crystal, case, functional, remark, oxygen-17 quadrupolar coupling C_Q [MHz]
InGaZnO4 in a low-density amorphous state at 5.24 g/cm³, "O atom (bonded to 2 In and 1 Ga; 2.83 Å from the defect) at an O vacancy holding two H (charge +2; as one H on metal and a hydroxyl; the missing O was bonded to 1 In, 1 Ga and 1 Zn; nearest metals Ga at 1.6 Å, Zn at 2.0 Å, Zn at 3.0 Å, In at 3.0 Å and In at 3.6 Å)", HSE06 on r2SCAN geometries, such values missed their lab check; a learned potential made the glass, 4.75